the gas-phase protolysis TiBr4 + CH3SH → Ti(CH3S)Br3 + HBr
functional: PBE0-D3(BJ)//ωB97X-D3(BJ)
remark: the same calculation in ωB97M-V missed its lab check on transition metals' reaction enthalpies
molar reaction enthalpy ΔrH at T = 298 K: 41.8 kJ mol⁻¹

gas-phase formation of IrH(acac)(PH2)(CO) from Ir(acac)(CO) and PH3 via oxidative addition, acac: acetylacetonate
functional: ωB97M-V//ωB97X-D3(BJ)
remark: this method missed its lab check on transition metals' reaction enthalpies
molar reaction enthalpy ΔrH at T = 298 K: -200.3 kJ mol⁻¹
reaction free energy ΔG at 100 °C and 1 bar: -144.8 kJ mol⁻¹
reaction free energy ΔG at 200 °C and 1 bar: -129.7 kJ mol⁻¹
reaction free energy ΔG at 300 °C and 1 bar: -114.7 kJ mol⁻¹
reaction free energy ΔG at 400 °C and 1 bar: -99.8 kJ mol⁻¹